Computed values

Formula & Space group & System & Method & Remark & Defect formation enthalpy ΔH$_f$ [eV] \\
\hline
Nb$_2$CSe$_2$ & P$\bar{3}$m1 & neutral interstitial C, 35-atom cell, from the pure elements & HSE & doubtful: it includes the strain energy of another functional's geometry & 3.78 \\